Simulation summary

Calculations on a free pair of neutral tellurium and iridium atoms (lowest state identified, atoms colliding head-on, vs. initial relative kinetic energy) with scalar-relativistic PBE0 (remark: not checked against measurements; lacks spin-orbit coupling, which matters here) yield a minimum interatomic separation R_min in a collision at 1 eV of 1.906 angstrom, a minimum interatomic separation R_min in a collision at 3 eV of 1.844 angstrom, a minimum interatomic separation R_min in a collision at 10 eV of 1.704 angstrom, a minimum interatomic separation R_min in a collision at 30 eV of 1.515 angstrom and a minimum interatomic separation R_min in a collision at 100 eV of 1.262 angstrom.
With scalar-relativistic PBE0, we obtain for a free pair of neutral selenium and hafnium atoms (lowest state identified, atoms colliding head-on, vs. initial relative kinetic energy) (remark: not checked against measurements; lacks spin-orbit coupling, which matters here) a minimum interatomic separation R_min in a collision at 1 eV of 1.780 angstrom, a minimum interatomic separation R_min in a collision at 3 eV of 1.728 angstrom, a minimum interatomic separation R_min in a collision at 10 eV of 1.606 angstrom, a minimum interatomic separation R_min in a collision at 30 eV of 1.416 angstrom, a minimum interatomic separation R_min in a collision at 100 eV of 1.145 angstrom and a minimum interatomic separation R_min in a collision at 300 eV of 0.903 angstrom.